DFT results

Calculations on CrF6 [R-3] (at 2 GPa) with vdW-DF3-opt2 yield a lowest optical phonon at the zone centre (negative if imaginary) of 115.3 cm⁻¹. Calculations on Hg<sub>4</sub>ZnS<sub>5</sub> [R3m] with Stillinger-Weber (force field) yield a lowest optical phonon at the zone centre (negative if imaginary) of 32.58 cm⁻¹. Calculations on NbSn<sub>2</sub>S<sub>6</sub> [R-3] with r2SCAN+D3(BJ) yield a lowest optical phonon at the zone centre (negative if imaginary) of -82.52 cm⁻¹. Calculations on AsSb<sub>3</sub>Se<sub>2</sub>Te<sub>4</sub> [R3m] with rVV10 yield a lowest optical phonon at the zone centre (negative if imaginary) of 17.37 cm⁻¹. With HSE06, we obtain for Ru<sub>2</sub>Al<sub>3</sub> [I4/mmm] (-4.5% biaxial strain parallel to (110), zero out-of-plane strain) a lowest optical phonon at the zone centre (negative if imaginary) of 156.4 cm⁻¹. Calculations on cubic ZnO<sub>2</sub> (+3% biaxial strain parallel to (001), zero out-of-plane strain) with r2SCAN yield a lowest optical phonon at the zone centre (negative if imaginary) of 123.3 cm⁻¹. Calculations on CdI2-type SiS<sub>2</sub> (under uniaxial strain of +0.5% in the [11-20] direction) with rev-vdW-DF2 yield a lowest optical phonon at the zone centre (negative if imaginary) of 228.1 cm⁻¹, a mean lattice thermal conductivity at 300 K of 21.78 W/(m K), a lattice thermal conductivity across the c axis at 300 K of 31.25 W/(m K), a lattice thermal conductivity along the c axis at 300 K of 2.850 W/(m K) and a mean lattice thermal conductivity at 300 K with a single isotope of each element of 22.06 W/(m K). With PBEsol, we obtain for LiVTe<sub>2</sub> [P6<sub>3</sub>/mmc] (+2% biaxial strain parallel to (0001), zero out-of-plane strain) a lowest optical phonon at the zone centre (negative if imaginary) of 33.56 cm⁻¹.